loss of one H atom from adsorbed CH3N to the Ru(10-11) surface, leaving CH2N* and H* by optB88-vdW//rev-vdW-DF2 (remark: not checked against measurements) -> ΔE_rxn (species adsorbed separately) 0.09 eV
reaction Mo(C2H5)Cp2Cl* → Mo(C2H4)Cp2Cl* + H* on Mo(110) by RPBE//rev-vdW-DF2 (remark: this method puts whole depositions too far uphill) -> ΔE_rxn (species adsorbed separately) -0.85 eV